At the DFT-HSE06 level, Sc₄C₃ (I-43d) ((110)-plane biaxial strain: -0.8%) shows a ρ_calc of 3.874 g/cm³, a mean NN distance of 2.241 Å, a d_min(Sc–first shell) of 2.241 Å, a longest Sc–X distance (X = first-shell neighbor) of 2.253 Å and a lattice strain Δd/d0 of the (110) planes of 0.542 %.

At the r²SCAN+rVV10 level, MoHfSnS₆ (P3m1) shows a ρ_calc of 5.134 g/cm³, a mean NN distance of 2.508 Å, an a of 3.526 Å, a lattice parameter c of 17.58 Å and an average distance from the Hf site to its 6 nearest neighbors of 2.519 Å.

According to rev-vdW-DF2, PbMgSe2 (Pmmn) has a ρ_calc of 5.582 g/cm³, a mean NN distance of 2.703 Å, an a of 4.340 Å, a b of 4.511 Å, a lattice parameter c of 11.84 Å and an average distance from the Mg site to its 4 nearest neighbors of 2.599 Å.

According to DFT-PBEsol, NbW3NiSi7 (Pmm2) has a ρ_calc of 8.346 g/cm³, a mean NN distance of 2.478 Å, an a of 3.087 Å, a b of 8.705 Å, a lattice parameter c of 6.662 Å and an average distance from the Nb site to its 8 nearest neighbors of 2.651 Å.

According to DFT-r2SCAN, GaAlPd₁₀As₂ (I4/mmm) has a ρ_calc of 10.12 g/cm³, a mean NN distance of 2.571 Å, an a of 5.594 Å, a lattice parameter c of 13.75 Å and a mean first-shell distance at the Pd site of 2.752 Å.

At the DFT-r2SCAN level, Ca5Pt2Sn (I4/mcm) shows a ρ_calc of 5.335 g/cm³, a mean NN distance of 2.977 Å, an a of 7.813 Å, a lattice parameter c of 14.47 Å and a mean first-shell distance at the Ca site of 3.218 Å.

At the DFT-r2SCAN level, W2RuCo (P4/mmm) shows a ρ_calc of 15.79 g/cm³, a mean NN distance of 2.687 Å, an a of 3.845 Å, a lattice parameter c of 3.753 Å and an average distance from the Co site to its 12 nearest neighbors of 2.697 Å.

According to DFT-r2SCAN, Fe₂Ca₃O₅F₂ (I4/mmm) has a ρ_calc of 3.908 g/cm³, a mean NN distance of 2.104 Å, an a of 3.824 Å, a lattice parameter c of 20.34 Å and an average distance from the F site to its 14 nearest neighbors of 2.853 Å.

According to DFT-r2SCAN, HfCdN₂ (I4₁/amd) has a ρ_calc of 10.43 g/cm³, a mean NN distance of 2.209 Å, an a of 4.520 Å, a lattice parameter c of 9.936 Å and an average distance from the Cd site to its 6 nearest neighbors of 2.447 Å.

According to DFT-r2SCAN, Ga₂IrZr₅ (I4/mmm) has a ρ_calc of 8.530 g/cm³, a mean NN distance of 2.897 Å, an a of 4.891 Å, a lattice parameter c of 12.82 Å and an average distance from the Zr site to its 14 nearest neighbors of 3.114 Å.

At the r²SCAN+rVV10 level, Si₂H₄O₂SSe (Pc) shows a ρ_calc of 2.404 g/cm³, a mean NN distance of 1.592 Å, an a of 5.597 Å, a b of 6.159 Å, a lattice parameter c of 8.531 Å and a β (conventional cell) of 107.4 °.

At the DFT-r2SCAN level, Cu₂LiF₆ (P321) shows a ρ_calc of 4.428 g/cm³, a mean NN distance of 1.874 Å, an a of 4.972 Å, a lattice parameter c of 4.345 Å and an average distance from the Cu site to its 6 nearest neighbors of 1.952 Å.